Simulation summary

Q: What does HSE12s give for LaAl2Sb (P4/mmm)?
A: The density of electronic states g(E) within roughly 0.2 eV on either side of the Fermi level is 0.350 states/eV per atom.